- P-6m2 MoC(10-10) on Fm-3m PbS(100): r2SCAN+rVV10 with HSE06 band edges (remark: this method failed a lab check: a barrier's change between two metals on one substrate) φBn 0.14 eV
- Bi contact on In₂AsP (001): r2SCAN with HSE06 band edges (remark: this method failed a lab check: a barrier's change between two contacts on one III–V crystal; this method failed a lab check: a barrier's change between two nitrides or other such compounds on Si or Ge) φBn 0.18 eV
- tetragonal NbAs (001) contact on CaFe2O4-type SrY₂O₄ (001): r2SCAN+rVV10 with HSE06 band edges (remark: this method failed a lab check: a barrier's change between two metals on one substrate) φBn 2.63 eV, φBp 2.67 eV
- HfN (100)/single-layer BiOBr junction: r2SCAN+rVV10 with HSE06 band edges (remark: this method failed a lab check: a barrier's change between two contacts, against spectra) φBn -0.99 eV